First-principles data

1. MgCuAs (P3m1), (11-20) surface, 6.2 Å film: HSE (remark: doubtful: it includes the strain energy of another functional's geometry) surface energy per unit area 0.69 J/m^2
2. ZrCuSn (P-6m2): GGA-PBEsol bulk modulus K 121 GPa
3. V3GaO8 (P1), Se substituting for O (site 6 of 8), 1 in 24: rMS-RPBEl (remark: doubtful: it includes the strain energy of another functional's geometry) substitutional energy 4.53 eV
4. FePd<sub>3</sub> intermetallic (R-3m), (11-20) surface plane, 4.1 Å film: r2SCAN+rVV10 mean density of states in a window of roughly ±0.2 eV centred on E<sub>F</sub> 0.731 states/eV per atom, DOS spin polarization near E<sub>F</sub> -47.95 %, maximum spin magnetic moment on a single atom 3.374 μB
5. zirconium palladium silicide (ZrPd<sub>6</sub>Si<sub>4</sub>) (P-6m2): r²SCAN a 7.127 Å, lattice parameter c 3.731 Å
6. GdAgCu<sub>4</sub> intermetallic (F-43m), neutral Ag antisite on the Cu site, 24-atom cell, from the pure elements: r²SCAN E<sub>f</sub> 0.32 eV
7. skutterudite Pt<sub>4</sub>BaGe<sub>12</sub>, Ge-site Al, 4.17% Al: r²SCAN a 8.735 Å, average of the 4 shortest interatomic distances from the doping site 2.582 Å, change in average atomic volume 0.589 %
8. Ta<sub>2</sub>PtAl<sub>3</sub> intermetallic (R-3m), neutral Pt vacancy defect, 24-atom cell, from the pure elements: HSE (remark: doubtful: it includes the strain energy of another functional's geometry) E<sub>f</sub> 3.49 eV
9. Pb<sub>7</sub>S<sub>4</sub>Se<sub>3</sub> (Cm), neutral Pb vacancy defect (site 6 of 7), 42-atom cell: HSE calculated maximum bandgap in the neighbourhood of the Fermi energy 0.840 eV, calculated energy of the lowest unoccupied state relative to the highest occupied state 0.000 eV
10. lithium ytterbium sulfide (LiYbS<sub>2</sub>) (R-3m), S-site Cl, 1 in 14: mBEEF mean density of states in a window of roughly ±0.4 eV centred on E<sub>F</sub> 0.168 states/eV per atom
11. strontium gold copper germanide (SrAuCuGe<sub>2</sub>) (I-4m2), (100) surface plane, 10.9 Å film: GGA-PBEsol surface energy per unit area 1.00 J/m^2
12. ZrVS4 (Pc): GGA-PBEsol atomic volume 18.2 A^3/atom
13. V3CrSe8 (R-3m): PBEsol+DMFT long-time d-shell moment in the paramagnet (maximum over sites) 2.765 μB, largest instantaneous d-shell magnetic moment 3.112 μB
14. barium oxide (BaO<sub>3</sub>) (Aea2): r²SCAN atomic volume 16.8 A^3/atom
15. HfNb2Sn (P21/m), (100) surface, 8.5 Å film: HSE (remark: doubtful: it includes the strain energy of another functional's geometry) surface energy per unit area 2.26 J/m^2
16. ordered CaCd<sub>0.75</sub>Hg<sub>0.25</sub>Ge (I-42m): PET-OMat-S (machine-learned potential) modulus of rigidity (Hill average) 25.37 GPa, isotropic Young's modulus in the Voigt–Reuss–Hill (VRH) scheme 64.33 GPa, maximum zone-centre phonon frequency ω<sub>max</sub> of the modelled cell 170.6 cm-1, energy of mixing ΔE<sub>mix</sub> (reference states: CaHgGe and CaCdGe, both in space group P4/nmm) -1.257 meV/atom, ν<sub>H</sub> 0.268, v<sub>L</sub> (polycrystal) 3.783 km s⁻¹